crystal & space group & case & theory & theoretical electronic band gap [eV] & experimental value \\
\hline
Ni$_{2}$Cu$_{3}$ & P$\bar{3}$m1, No. 164 & - & rSCAN & 0.00 & - \\
manganese(II) selenide & P6$_{3}$/mmc, No. 194 & parallel spin configuration & HSE06 & 0.00 & MnSe (NaCl type, Fm-3m): band gap 2.5 eV \\